{"formula": "p(2×1)-O/Mo(110) (0.5 ML, threefold hollow)", "case": "C atom (bonded to 3 H and Si; one of 3 alike) of intact adsorbed SiHMe3, θ = 0.89 nm⁻²", "xc": "r2SCAN ΔSCF on r2SCAN+rVV10 geometries", "remark": "its lab check passed, but had no case like this; at best metastable, as a reacted form is lower; the hole is probably overscreened in this small cell", "binding energy of the C 1s photoemission line (zero at the Fermi level, calibrated using one measured line) [eV]": 284.23}
{"formula": "gaseous N,N-dimethylpropylamine (NMe2Pr)", "case": "C atom (bonded to 2 H, N and C), molecule in vacuo", "xc": "PBEsol ΔSCF on r2SCAN+rVV10 geometries", "carbon 1s ionisation energy referred to the vacuum level and calibrated against one measured line [eV]": 291.10, "C 1s core-level shift with respect to C bound to 4 H atoms in gaseous CH4 [eV]": 0.26}
{"formula": "pristine RuAl (110) facet", "case": "C atom (in C3H9OSi; bonded to 3 H and Si; one of 3 alike) of reacted SiMe3(OMe) (split into C3H9OSi (on Al and Ru) and CH3 (on Al and Ru)), θ = 1.00 nm⁻²", "xc": "RPBE ΔSCF on r2SCAN+rVV10 geometries", "remark": "its lab check passed, but had no case like this; other products may be lower; the hole is probably overscreened in this small cell", "binding energy of the C 1s photoemission line (zero at the Fermi level, calibrated using one measured line) [eV]": 284.32}
{"formula": "bare monoclinic HfO2(-111)", "case": "C atom (bonded to 3 H and N; C-N 1.46 Å) of intact adsorbed Hf(NMe2)4, coverage 0.76 per nm²", "xc": "r2SCAN ΔSCF on r2SCAN+rVV10 geometries", "remark": "its lab check passed, but had no case like this", "C 1s core ionization energy (relative to the vacuum level of the surface with no adsorbate, calibrated using one experimental peak) [eV]": 290.84}
{"formula": "α-cristobalite SiO2(101) with 4.9 single silanols per nm²", "case": "C atom (bonded to 3 H and N; one of 2 alike) of intact adsorbed AlH3(NEtMe2), coverage 0.61 per nm²", "xc": "r2SCAN ΔSCF on r2SCAN+rVV10 geometries", "remark": "its lab check passed, but had no case like this", "C 1s core ionization energy (relative to the vacuum level of the surface with no adsorbate, calibrated using one experimental peak) [eV]": 291.67}
{"formula": "β-Si3N4(0001) with 6.0 NH2 and 6.0 NH per nm²", "case": "C atom (in C7H14HfN3; bonded to H, 2 C and Hf; one of 5 alike) of the adsorbed product of the step N-Hf(C5H5)(NMe2)2* + N2H4 → N-Hf(C5H5)(NMe2)(NHNH2)* + HNMe2 (earlier: HfCp(NMe2)3 binds at N-H and loses NMe2 as HNMe2), coverage 0.67 per nm²", "xc": "r2SCAN ΔSCF on r2SCAN+rVV10 geometries", "remark": "its lab check passed, but had no case like this; the product may have lower forms", "C 1s core ionization energy (relative to the vacuum level of the surface with no adsorbate, calibrated using one experimental peak) [eV]": 289.03}
{"formula": "pristine GaAs (110) facet", "case": "C atom (bonded to 3 H and C) of intact adsorbed EtOH, θ = 0.74 nm⁻²", "xc": "PBEsol ΔSCF on r2SCAN+rVV10 geometries", "remark": "its lab check passed, but had no case like this", "C 1s core ionization energy (relative to the vacuum level of the surface with no adsorbate, calibrated using one experimental peak) [eV]": 290.38}
{"formula": "pristine NiAl (110) facet", "case": "C atom (bonded to 2 O and C) of intact adsorbed EtCOOH, θ = 1.08 nm⁻²", "xc": "r2SCAN ΔSCF on r2SCAN+rVV10 geometries", "remark": "its lab check passed, but had no case like this", "binding energy of the C 1s photoemission line (zero at the Fermi level, calibrated using one measured line) [eV]": 287.79}